Calculated properties

formula & space group & system & theory & remark & result \\
\hline
Y2BiSbO8 & Cmmm & (010) surface, 7.2 Å film & LDA & - & CBM depth below vacuum 6.59 eV \\
Mo2V2STe7 & P3m1 & In substituting for V (6-fold site), 1 in 6 & SevenNet-l3i5 (machine-learned potential) & doubtful: it includes the strain energy of another functional's geometry & substitutional energy 1.55 eV \\
Ba6NO3F2(010) & C2/m & slab thickness = 17.6 Å & vdW-DF3-opt2 & - & density of electronic states g(E) within roughly 0.2 eV on either side of the Fermi level 0.271 states/eV per atom \\
W3MoN4 & Pmn21 & (110) surface, 8.1 Å film & r2SCAN+rVV10 & - & calculated electronic band gap 0.00 eV \\
TlNiO3 (thallium nickel oxide) & Pnma & (100)-oriented surface, slab thickness = 5.3 Å & HSE06 & doubtful: it includes the strain energy of another functional's geometry & E_surf 0.78 J/m2 \\
Mo-Pd compound MoPd5 & P-62m & - & PBEsol & - & atomic volume 14.5 Å³/atom \\
WMo3S2Se6 & Pm & Ta substituting for Mo (site 2 of 3), 1 in 6 & r2SCAN+rVV10 & - & unit-cell parameter a 5.697 angstrom; unit cell dimension b 3.292 angstrom; lattice parameter c 12.89 angstrom; ⟨d⟩ from the doped site to its 6 NNs 2.550 angstrom; relative variation of the volume per atom 0.538 % \\
Au-Ag-Al compound Au4Ag3Al & P4/mmm & (110)-oriented surface, slab thickness = 10.5 Å & PBEsol & - & E_surf 1.08 J/m2 \\
Sr-Bi compound Sr3Bi2 & R-3 & - & r2SCAN & - & formation energy per atom -1.12 eV atom⁻¹ \\
Ag3PSe4 & Pmn2_1 & - & RS-DDH & - & calculated largest Eg near the Fermi energy 1.286 eV; calculated electronic gap between occupied and empty levels 1.286 eV \\
ordered Cs0.4Li0.6Br & C2/m & S substitutional on Br (4-fold site), substitution level 1/15 & HSE06 & - & unit-cell parameter a 15.61 angstrom; unit cell dimension b 4.513 angstrom; lattice parameter c 10.07 angstrom; average distance from the dopant site to its nearest neighbor 2.393 angstrom; relative variation of the volume per atom 0.898 % \\
LaYCu2O4 & P-3m1 & N substituting for O (site 2 of 2), 1 in 16 & WC & - & net μ_spin per cell 1 Bohr magnetons; maximum spin magnetic moment on a single atom 0.436 Bohr magnetons \\